Calculations on Zn4InGaO7 in P6_3/mmc, hexagonal with r2SCAN yield a main Raman peak position of 638 cm-1, a % of total integrated Raman intensity in the dominant peak of 41, a scattering efficiency of the strongest Raman line of 81 ×10⁻⁹ per cm per sr, a summed Raman efficiency ΣS_i (all peaks) of 200 ×10⁻⁹ per cm per sr and an average ion-clamped dielectric constant of 4.15. With r²SCAN+rVV10 and r²SCAN, we obtain for Mg2Sn2As3P in C2, monoclinic a main Raman peak position of 192 cm-1, a % of total integrated Raman intensity in the dominant peak of 28, a scattering efficiency of the strongest Raman line of 2700 ×10⁻⁹ per cm per sr, a summed Raman efficiency ΣS_i (all peaks) of 9600 ×10⁻⁹ per cm per sr and an average ion-clamped dielectric constant of 9.22. Calculations on YSc(AsO4)2 in I-4m2 with r2SCAN yield a main Raman peak position of 916 cm-1, a % of total integrated Raman intensity in the dominant peak of 25, a scattering efficiency of the strongest Raman line of 130 ×10⁻⁹ per cm per sr, a summed Raman efficiency ΣS_i (all peaks) of 510 ×10⁻⁹ per cm per sr and an average ion-clamped dielectric constant of 3.59. With r2SCAN, we obtain for Ge(TeO3)2 in P2_1/c, monoclinic a main Raman peak position of 509 cm-1, a % of total integrated Raman intensity in the dominant peak of 39, a scattering efficiency of the strongest Raman line of 540 ×10⁻⁹ per cm per sr, a summed Raman efficiency ΣS_i (all peaks) of 1400 ×10⁻⁹ per cm per sr and an average ion-clamped dielectric constant of 3.66. With r2SCAN, we obtain for Sr2GeO4 in Fddd a main Raman peak position of 746 cm-1, a % of total integrated Raman intensity in the dominant peak of 38, a scattering efficiency of the strongest Raman line of 80 ×10⁻⁹ per cm per sr, a summed Raman efficiency ΣS_i (all peaks) of 210 ×10⁻⁹ per cm per sr and an average ion-clamped dielectric constant of 3.05. With r2SCAN, we obtain for Ge3Si13 in P1 a main Raman peak position of 504 cm-1, a % of total integrated Raman intensity in the dominant peak of 17, a scattering efficiency of the strongest Raman line of 1400 ×10⁻⁹ per cm per sr, a summed Raman efficiency ΣS_i (all peaks) of 8300 ×10⁻⁹ per cm per sr and an average ion-clamped dielectric constant of 12.21. With r2SCAN, we obtain for Ba5Sc6O14 in Cmc2_1, orthorhombic a main Raman peak position of 608 cm-1, a % of total integrated Raman intensity in the dominant peak of 9, a scattering efficiency of the strongest Raman line of 42 ×10⁻⁹ per cm per sr, a summed Raman efficiency ΣS_i (all peaks) of 450 ×10⁻⁹ per cm per sr and an average ion-clamped dielectric constant of 3.43. Calculations on Zn2Sc2O5 in R3m with r2SCAN yield a main Raman peak position of 377 cm-1, a % of total integrated Raman intensity in the dominant peak of 25, a scattering efficiency of the strongest Raman line of 43 ×10⁻⁹ per cm per sr, a summed Raman efficiency ΣS_i (all peaks) of 170 ×10⁻⁹ per cm per sr and an average ion-clamped dielectric constant of 4.10. Calculations on Ag5ScF8 in C2 with r2SCAN yield a main Raman peak position of 51 cm-1, a % of total integrated Raman intensity in the dominant peak of 14, a scattering efficiency of the strongest Raman line of 23 ×10⁻⁹ per cm per sr, a summed Raman efficiency ΣS_i (all peaks) of 160 ×10⁻⁹ per cm per sr and an average ion-clamped dielectric constant of 3.18. Calculations on La3ScO6 in Cmc21 with r2SCAN yield a main Raman peak position of 348 cm-1, a % of total integrated Raman intensity in the dominant peak of 10, a scattering efficiency of the strongest Raman line of 59 ×10⁻⁹ per cm per sr, a summed Raman efficiency ΣS_i (all peaks) of 580 ×10⁻⁹ per cm per sr and an average ion-clamped dielectric constant of 4.11. With r2SCAN, we obtain for Ba3Mo2O9 in R-3c, rhombohedral a main Raman peak position of 837 cm-1, a % of total integrated Raman intensity in the dominant peak of 28, a scattering efficiency of the strongest Raman line of 420 ×10⁻⁹ per cm per sr, a summed Raman efficiency ΣS_i (all peaks) of 1500 ×10⁻⁹ per cm per sr and an average ion-clamped dielectric constant of 4.13. Calculations on Zn3CrN4 in Pmn2_1, orthorhombic with r2SCAN yield a main Raman peak position of 840 cm-1, a % of total integrated Raman intensity in the dominant peak of 57, a scattering efficiency of the strongest Raman line of 5200 ×10⁻⁹ per cm per sr, a summed Raman efficiency ΣS_i (all peaks) of 9100 ×10⁻⁹ per cm per sr and an average ion-clamped dielectric constant of 8.75. Calculations on BiGaS3 in Ama2, orthorhombic with r²SCAN+rVV10 and r²SCAN yield a main Raman peak position of 304 cm-1, a % of total integrated Raman intensity in the dominant peak of 30, a scattering efficiency of the strongest Raman line of 2200 ×10⁻⁹ per cm per sr, a summed Raman efficiency ΣS_i (all peaks) of 7100 ×10⁻⁹ per cm per sr and an average ion-clamped dielectric constant of 6.84. Calculations on RbSnIO6 in P6322 with r2SCAN yield a main Raman peak position of 685 cm-1, a % of total integrated Raman intensity in the dominant peak of 53, a scattering efficiency of the strongest Raman line of 170 ×10⁻⁹ per cm per sr, a summed Raman efficiency ΣS_i (all peaks) of 320 ×10⁻⁹ per cm per sr and an average ion-clamped dielectric constant of 2.83. Calculations on LuInO3 in P6_3cm, hexagonal with r2SCAN yield a main Raman peak position of 613 cm-1, a % of total integrated Raman intensity in the dominant peak of 49, a scattering efficiency of the strongest Raman line of 260 ×10⁻⁹ per cm per sr, a summed Raman efficiency ΣS_i (all peaks) of 520 ×10⁻⁹ per cm per sr and an average ion-clamped dielectric constant of 4.17. Calculations on Zn4In2O7 in P63/mmc with r2SCAN yield a main Raman peak position of 509 cm-1, a % of total integrated Raman intensity in the dominant peak of 62, a scattering efficiency of the strongest Raman line of 910 ×10⁻⁹ per cm per sr, a summed Raman efficiency ΣS_i (all peaks) of 1500 ×10⁻⁹ per cm per sr and an average ion-clamped dielectric constant of 4.46.